Simulation summary

| Formula | Symmetry | Method | Formation energy [eV/atom] |
|---|---|---|---|
| Mn2TiS4 | C2/m | PET-OMat-S (machine-learned potential) | -0.89 |
| Zr₂TaRh | P4/mmm, tetragonal | r2SCAN+rVV10 | -0.39 |
| UAsTe | P4/nmm, tetragonal | DFT (LDA) | -0.53 |
| Nb3HfV2GeSi2 | Amm2 | DFT (r2SCAN) | -0.54 |